Simulation summary

Compound & Space group & Case & Method & Result \\
\hline
chalcopyrite silver aluminium diselenide & - & (110) plane strained biaxially by -1.5% & DFT (PBE) & strain energy 3.027 meV per atom; average of the two in-plane principal stresses (tension taken as positive) -1.260 GPa \\
InAlN2 & P-6m2 & at 16 GPa & SCAN & electron effective mass 0.19 mₑ \\